Crystal, Space group, Functional, Remark, Mixing energy relative to Bi₄Se₅Te and Bi₄S₅Te in the C2/m structure [meV per atom]
Bi₄Se₃S₂Te, "Cm, No. 8", revTPSS, doubtful: it includes the strain energy of another functional's geometry, 2.638